compound  space group  system  theory  remark  result
MgIn  P4/mmm  (001) top surface, current along [100], single crystal with fully diffuse surfaces  r2SCAN + a Boltzmann size-effect model  not checked against measurements; its bulk resistivity comes from a calculation that missed its lab check  electrical resistivity as a 5 nm thin film at 295 K 10.3 μΩ·cm; electrical resistivity as a 10 nm thin film at 295 K 7.72 μΩ·cm; electrical resistivity as a 20 nm thin film at 295 K 6.36 μΩ·cm
rock-salt TiN  Fm-3m, no. 225  Fuchs–Sondheimer p = 0, no grain-boundary scattering, averaged over orientations  RPBE + a Boltzmann size-effect model  not checked against measurements; its bulk resistivity comes from a calculation that missed its lab check  electrical resistivity as a 5 nm thin film at 295 K 24.0 μΩ·cm; electrical resistivity as a 10 nm thin film at 295 K 20.8 μΩ·cm; electrical resistivity as a 20 nm thin film at 295 K 19.3 μΩ·cm; electrical resistivity as a 50 nm thin film at 295 K 18.5 μΩ·cm
Nb  Im-3m  (110) top surface, current along [1-11], single crystal with fully diffuse surfaces  r2SCAN + a Boltzmann size-effect model  the phonons aren't converged  electrical resistivity as a 5 nm thin film at 295 K 23.0 μΩ·cm; electrical resistivity as a 10 nm thin film at 295 K 21.2 μΩ·cm; electrical resistivity as a 20 nm thin film at 295 K 20.4 μΩ·cm
body-centered tetragonal In  -  single-crystalline, (101) top surface, I ∥ [010], specularity parameter p = 0 at all surfaces  r2SCAN + a Boltzmann size-effect model  -  electrical resistivity as a 5 nm thin film at 295 K 16.8 μΩ·cm; electrical resistivity as a 10 nm thin film at 295 K 13.4 μΩ·cm; electrical resistivity as a 20 nm thin film at 295 K 11.6 μΩ·cm
hexagonal BaAg5  P6/mmm, no. 191  (10-11) surface orientation, in-plane transport direction orthogonal to [-12-10], no grain boundaries, purely diffuse surface scattering  r2SCAN + a Boltzmann size-effect model  not checked against measurements; its bulk resistivity comes from a calculation that missed its lab check  electrical resistivity as a 5 nm thin film at 295 K 51.2 μΩ·cm; electrical resistivity as a 10 nm thin film at 295 K 38.3 μΩ·cm; electrical resistivity as a 20 nm thin film at 295 K 31.9 μΩ·cm
C40 TaSi2  -  (10-11) surface orientation, in-plane transport direction orthogonal to [-12-10], no grain boundaries, purely diffuse surface scattering  r2SCAN + a Boltzmann size-effect model  not checked against measurements; its bulk resistivity comes from a calculation that missed its lab check  electrical resistivity as a 5 nm thin film at 295 K 57.9 μΩ·cm; electrical resistivity as a 10 nm thin film at 295 K 42.0 μΩ·cm; electrical resistivity as a 20 nm thin film at 295 K 33.4 μΩ·cm
tetragonal Mo3B2  P4/mbm, no. 127  Fuchs–Sondheimer p = 0, no grain-boundary scattering, averaged over orientations  r2SCAN + a Boltzmann size-effect model  not checked against measurements; its bulk resistivity comes from a calculation that missed its lab check  electrical resistivity as a 5 nm thin film at 295 K 30.7 μΩ·cm; electrical resistivity as a 10 nm thin film at 295 K 26.1 μΩ·cm; electrical resistivity as a 20 nm thin film at 295 K 23.8 μΩ·cm; electrical resistivity as a 50 nm thin film at 295 K 22.5 μΩ·cm
orthorhombic ScGe  Cmcm, no. 63  single-crystalline, (001) top surface, I ∥ [100], specularity parameter p = 0 at all surfaces  r2SCAN + a Boltzmann size-effect model  not checked against measurements; its bulk resistivity comes from a calculation that missed its lab check  electrical resistivity as a 5 nm thin film at 295 K 162 μΩ·cm; electrical resistivity as a 10 nm thin film at 295 K 111 μΩ·cm; electrical resistivity as a 20 nm thin film at 295 K 85.0 μΩ·cm
CrB-type ZrAl  Cmcm, no. 63  single-crystalline, (010) top surface, I ∥ [100], specularity parameter p = 0 at all surfaces  r2SCAN + a Boltzmann size-effect model  not checked against measurements; its bulk resistivity comes from a calculation that missed its lab check  electrical resistivity as a 5 nm thin film at 295 K 22.0 μΩ·cm; electrical resistivity as a 10 nm thin film at 295 K 19.5 μΩ·cm; electrical resistivity as a 20 nm thin film at 295 K 18.3 μΩ·cm
PdAl2  Fm-3m  (001) top surface, current in that plane and perpendicular to [110], single crystal with fully diffuse surfaces  r2SCAN + a Boltzmann size-effect model  not checked against measurements; its bulk resistivity comes from a calculation that missed its lab check  electrical resistivity as a 5 nm thin film at 295 K 14.4 μΩ·cm; electrical resistivity as a 10 nm thin film at 295 K 10.6 μΩ·cm; electrical resistivity as a 20 nm thin film at 295 K 8.44 μΩ·cm
cubic PtAg3  Pm-3m, no. 221  Fuchs–Sondheimer p = 0, no grain-boundary scattering, averaged over orientations  RPBE + a Boltzmann size-effect model  not checked against measurements; its bulk resistivity comes from a calculation that missed its lab check  electrical resistivity as a 5 nm thin film at 295 K 12.6 μΩ·cm; electrical resistivity as a 10 nm thin film at 295 K 8.30 μΩ·cm; electrical resistivity as a 20 nm thin film at 295 K 5.87 μΩ·cm; electrical resistivity as a 50 nm thin film at 295 K 4.23 μΩ·cm
rock-salt NbC  Fm-3m  (110) top surface, current in that plane and perpendicular to [1-10], single crystal with fully diffuse surfaces  r2SCAN + a Boltzmann size-effect model  not checked against measurements; its bulk resistivity comes from a calculation that missed its lab check  electrical resistivity as a 5 nm thin film at 295 K 29.2 μΩ·cm; electrical resistivity as a 10 nm thin film at 295 K 26.8 μΩ·cm; electrical resistivity as a 20 nm thin film at 295 K 25.7 μΩ·cm
orthorhombic MoPt2  Immm, no. 71  single-crystalline, (100) top surface, I ∥ [010], specularity parameter p = 0 at all surfaces  PBEsol + a Boltzmann size-effect model  not checked against measurements; its bulk resistivity comes from a calculation that missed its lab check; the lattice has imaginary phonons at 295 K in one or more functionals  electrical resistivity as a 5 nm thin film at 295 K 31.8 μΩ·cm; electrical resistivity as a 10 nm thin film at 295 K 24.6 μΩ·cm; electrical resistivity as a 20 nm thin film at 295 K 20.9 μΩ·cm
orthorhombic Ni5Al3  Cmmm, no. 65  (101)-oriented top face, current direction [010], single-crystalline, specularity p = 0, a axis shorter than b  r2SCAN + a Boltzmann size-effect model  not checked against measurements; its bulk resistivity comes from a calculation that missed its lab check  electrical resistivity as a 5 nm thin film at 295 K 37.6 μΩ·cm; electrical resistivity as a 10 nm thin film at 295 K 28.4 μΩ·cm; electrical resistivity as a 20 nm thin film at 295 K 23.4 μΩ·cm
cubic RhSi  P2_13, no. 198  (110) surface orientation, in-plane transport direction orthogonal to [001], no grain boundaries, purely diffuse surface scattering  r2SCAN + a Boltzmann size-effect model  not checked against measurements; its bulk resistivity comes from a calculation that missed its lab check; leaves out conduction by topological surface states  electrical resistivity as a 5 nm thin film at 295 K 133 μΩ·cm; electrical resistivity as a 10 nm thin film at 295 K 99.8 μΩ·cm; electrical resistivity as a 20 nm thin film at 295 K 81.8 μΩ·cm
CsCl-type ScAg  -  Fuchs–Sondheimer p = 0, no grain-boundary scattering, averaged over orientations  PBEsol + a Boltzmann size-effect model  not checked against measurements; its bulk resistivity comes from a calculation that missed its lab check  electrical resistivity as a 5 nm thin film at 295 K 31.4 μΩ·cm; electrical resistivity as a 10 nm thin film at 295 K 26.0 μΩ·cm; electrical resistivity as a 20 nm thin film at 295 K 23.4 μΩ·cm; electrical resistivity as a 50 nm thin film at 295 K 22.0 μΩ·cm
hexagonal SrNi3Ge2  P6_3/mmc, no. 194  (10-11) surface orientation, in-plane transport direction orthogonal to [-12-10], no grain boundaries, purely diffuse surface scattering  r2SCAN + a Boltzmann size-effect model  not checked against measurements; its bulk resistivity comes from a calculation that missed its lab check  electrical resistivity as a 5 nm thin film at 295 K 383 μΩ·cm; electrical resistivity as a 10 nm thin film at 295 K 282 μΩ·cm; electrical resistivity as a 20 nm thin film at 295 K 228 μΩ·cm
orthorhombic Ca2MgPd2  Immm, no. 71  Fuchs–Sondheimer p = 0, no grain-boundary scattering, averaged over orientations  PBEsol + a Boltzmann size-effect model  not checked against measurements; its bulk resistivity comes from a calculation that missed its lab check  electrical resistivity as a 5 nm thin film at 295 K 20.3 μΩ·cm; electrical resistivity as a 10 nm thin film at 295 K 14.0 μΩ·cm; electrical resistivity as a 20 nm thin film at 295 K 10.5 μΩ·cm; electrical resistivity as a 50 nm thin film at 295 K 8.23 μΩ·cm
AlB2-type MgB2  -  single-crystalline, (11-20) top surface, I ∥ [0001], specularity parameter p = 0 at all surfaces  r2SCAN + a Boltzmann size-effect model  not checked against measurements; its bulk resistivity comes from a calculation that missed its lab check  electrical resistivity as a 5 nm thin film at 295 K 16.3 μΩ·cm; electrical resistivity as a 10 nm thin film at 295 K 11.6 μΩ·cm; electrical resistivity as a 20 nm thin film at 295 K 8.87 μΩ·cm
tetragonal V3B2  P4/mbm, no. 127  Fuchs–Sondheimer p = 0, no grain-boundary scattering, averaged over orientations  PBEsol + a Boltzmann size-effect model  not checked against measurements; its bulk resistivity comes from a calculation that missed its lab check  electrical resistivity as a 5 nm thin film at 295 K 22.6 μΩ·cm; electrical resistivity as a 10 nm thin film at 295 K 16.3 μΩ·cm; electrical resistivity as a 20 nm thin film at 295 K 12.9 μΩ·cm; electrical resistivity as a 50 nm thin film at 295 K 10.7 μΩ·cm
C15 Al2Ca  Fd-3m, no. 227  single-crystalline, (110) top surface, I ∥ [1-10], specularity parameter p = 0 at all surfaces  r2SCAN + a Boltzmann size-effect model  not checked against measurements; its bulk resistivity comes from a calculation that missed its lab check  electrical resistivity as a 5 nm thin film at 295 K 17.7 μΩ·cm; electrical resistivity as a 10 nm thin film at 295 K 14.1 μΩ·cm; electrical resistivity as a 20 nm thin film at 295 K 12.0 μΩ·cm
Ru2B3  P63/mmc  averaged over orientations, single crystal with fully diffuse surfaces  r2SCAN with spin–orbit coupling + a Boltzmann size-effect model  not checked against measurements; its bulk resistivity comes from a calculation that missed its lab check  electrical resistivity as a 5 nm thin film at 295 K 20.9 μΩ·cm; electrical resistivity as a 10 nm thin film at 295 K 13.6 μΩ·cm; electrical resistivity as a 20 nm thin film at 295 K 9.69 μΩ·cm; electrical resistivity as a 50 nm thin film at 295 K 7.17 μΩ·cm
FeB-type HfSi  -  Fuchs–Sondheimer p = 0, no grain-boundary scattering, averaged over orientations  r2SCAN + a Boltzmann size-effect model  not checked against measurements; its bulk resistivity comes from a calculation that missed its lab check  electrical resistivity as a 5 nm thin film at 295 K 46.1 μΩ·cm; electrical resistivity as a 10 nm thin film at 295 K 32.8 μΩ·cm; electrical resistivity as a 20 nm thin film at 295 K 25.4 μΩ·cm; electrical resistivity as a 50 nm thin film at 295 K 20.7 μΩ·cm
Pd2In3  P-3m1  averaged over orientations, single crystal with fully diffuse surfaces  RPBE + a Boltzmann size-effect model  not checked against measurements; its bulk resistivity comes from a calculation that missed its lab check  electrical resistivity as a 5 nm thin film at 295 K 28.9 μΩ·cm; electrical resistivity as a 10 nm thin film at 295 K 21.4 μΩ·cm; electrical resistivity as a 20 nm thin film at 295 K 17.4 μΩ·cm; electrical resistivity as a 50 nm thin film at 295 K 15.0 μΩ·cm